According to vdW-DF2, the trigonal PtCuAl(11-20) surface in P-3m1 (6.4 Å film) has an E_vac − EF of 5.1 eV. At the MS-PBEl level, the (010) surface of TiMoTaC3 in C2/m (9.3 Å film) shows an E_vac − EF of 3.9 eV. According to rev-vdW-DF2, the (11-20) surface of BaPdAs in P-6m2 (6.5 Å film) has an E_vac − EF of 3.3 eV. According to DFT-HSE06, the (110) surface of Ta4NbMo5 in P4/mmm (4.5 Å film) has an E_vac − EF of 4.6 eV. At the optB88-vdW level, a (110) film of Au4Si (about 8 Å thick) (remark: doubtful) shows an E_vac − EF of 4.9 eV. According to HISS, the tetragonal Au3Ag(100) surface in I4/mmm (6.1 Å film) (remark: doubtful) has an E_vac − EF of 4.8 eV. According to DFT (LDA), the tetragonal Sc2CuGa2(100) surface in P4/mbm (9.7 Å film) has an E_vac − EF of 3.2 eV. According to DFT-PBEsol, a slab model of the (11-20) surface of barium hexafluoronickelate(IV) (about 11 Å thick, with Cl for the outermost F) has an E_vac − EF of 5.9 eV.